| formula | theory | work of separation [J/m²] | shortest distance across [Å] | contact potential [eV] |
|---|---|---|---|---|
| Pnma PdGe(101) on Fm-3m Cu(100), fit 3 | r2SCAN+rVV10 | 2.73 | 2.24 | 0.269 |